1. CaHf3N4 [R-3m, #166]: r²SCAN shear modulus 161 GPa, Young's modulus 390 GPa
2. BaSn30MoSe32 [P1, #1]: r2SCAN+rVV10 largest atomic moment 2.55 μB, magnetisation 0.00 T, lead of parallel spins over the best other order -6 meV per magnetic atom
3. Ba16Sr7HgU8O48 [I4/mmm, #139]: HSE06 volume 18 Å³ per atom
4. Sc2CO [I41/amd, #141]: RPBE (remark: +0.13 eV on another face) adsorption energy of H less that of O by RPBE -0.08 eV